DFT (r2SCAN) gives Al-site Pd (Pd_Al) in A15 AlMo₃ (1 out of 8) a density of states within about 0.4 eV of the Fermi level of 0.484 states/eV per atom.
r2SCAN+SOC predicts that Au-site Cd (Cd_Au) in AuYLaSi₃ [Fmmm] (1 out of 4) (remark: doubtful: it includes the strain energy of another functional's geometry) has a substitution energy of 1.9 eV.
DFT (r2SCAN) gives a neutral Ir vacancy (V_Ir) (next to 10 Ir and 2 Ta) in Ir₇Ta [Fm3̄m] (calculated in a cell of 32 atoms) a density of states within about 0.4 eV of the Fermi level of 0.754 states/eV per atom.
HSE12s gives Sn₂Ge₃SeTe₄ [Imm2] a calculated smallest direct gap of 0.404 eV.
HSEsol gives the (100) AuIrLa₃ surface [Cmcm] (film 8.3 angstroms in thickness) a density of states within about 0.2 eV of the Fermi level of 0.775 states/eV per atom.
hybrid DFT (HSE06) gives Hf₈Si [I4/mmm] a calculated band gap of 0.0 eV.
r2SCAN+rVV10 predicts that As-site Sb (Sb_As) in Ge₂As₂Te₅ [P3̄m1] (1 out of 8) has a lattice constant a of 4.129 Å, a lattice constant c of 16.97 Å, a mean distance from the doped site to its 6 nearest neighbours of 3.036 Å and a change in volume per atom of 1.290 %.
HSEsol gives Ba2MgAg3Zn4 [P-4m2] a density of states within about 0.4 eV of the Fermi level of 0.499 states/eV per atom.